Computed values

Q: What does r²SCAN give for potassium silver fluoride (K2Ag2F9) (space group C2/m, #12) (remark: the magnetic order is undecided)?
A: The magnetic moment is 0.0 μB/atom.

Q: What does GGA-PBE give for IrPbBi3Br2 (space group C2/m)?
A: The density is 7.72 g/cm³, the energy above competing phases is 52 meV/atom and the cohesive energy is 3.31 eV/atom.